DFT-r2SCAN predicts that an O atom (bonded to 1 In, 1 Ga and 1 Zn; 3.96 Å from the defect) at interstitial H (charge +1; as a hydroxyl; nearest metals In at 2.5 Å, Ga at 2.6 Å, Ga at 2.7 Å, Zn at 2.7 Å and In at 3.0 Å) in amorphous InGaZnO4 (remark: such values missed their lab check; a learned potential made the glass) has a C_Q (e²qQ/h) of ¹⁷O of 4.50 MHz and a quadrupolar asymmetry parameter ηQ of 0.09.